First-principles data

According to PET-OMat-S (machine-learned potential), MgCd4Te3S2 (space group Cm) has a compression modulus of 40 GPa.
According to DFT-PBEsol, magnesium tantalum oxide (Mg2Ta2O7) (space group Fd-3m) has a compression modulus of 144 GPa.
According to MACE-MPA-0 (machine-learned potential), NaCs2AsBrCl5 (space group I4mm) has a compression modulus of 17 GPa.
According to MACE-MPA-0 (machine-learned potential), calcium ruthenium nickel silicide (CaRuNiSi2) (space group I-4m2) has a compression modulus of 108 GPa.
At the DFT-PBEsol level, Ga3B2Bi5 (space group I-4m2) shows a compression modulus of 53 GPa.
According to SevenNet-0 (machine-learned potential), scandium carbide (Sc3C) (space group P63/mcm) has a compression modulus of 80 GPa.
According to hybrid DFT (HSE06), CaLi2SiSTe3 (space group Cm) has a compression modulus of 28 GPa.
According to DFT-PBEsol, calcium aluminum fluoride (CaAlF6) (space group Fm-3m) has a compression modulus of 60 GPa.
According to DFT-PBEsol, tungsten molybdenum aluminum carbide (W3Mo3Al2C4) (space group P3m1) has a compression modulus of 242 GPa.
At the hybrid DFT (HSE06) level, the Hf-Ir-Pt-Ni compound HfIrPtNi (space group Pmmm) (remark: doubtful: the cells may be in different spin or electronic states, so their differences needn't come from the stated change) shows a compression modulus of 222 GPa.
According to rVV10, Lu2IClBr4 (space group P1) has a compression modulus of 14 GPa.
At the hybrid DFT (HSE06) level, the Ta-W-Mo compound Ta2W2Mo (space group I4mm) shows a compression modulus of 269 GPa.
According to DFT-PBEsol, Cd6S4TeSe (space group Cm) has a compression modulus of 56 GPa.
At the SevenNet-l3i5 (machine-learned potential) level, YLi5F8 (space group I-4m2) shows a compression modulus of 67 GPa.
At the DFT-PBEsol level, the Pt-Ru-Cu-Al compound PtRuCuAl (space group P42/mmc) shows a compression modulus of 226 GPa.
According to r2SCAN+rVV10, titanium tin sulfide (TiSn3S8) (space group P2/m) has a compression modulus of 36 GPa.